| compound | symmetry | case | functional | remark | resonant phonon-scattering frequency [THz] |
|---|---|---|---|---|---|
| 4H-silicon carbide | P6₃mc, hexagonal | Si-site Sb, polytype 4H, h site of the Si sublattice, defect charge +1 | PBEsol (partly with r2SCAN force constants) + T-matrix | not checked against measurements; the defect's scattering is probably a little low; a weak resonance can come from the cell's size; from a small supercell, whose images affect the defect strongly | 4.6 |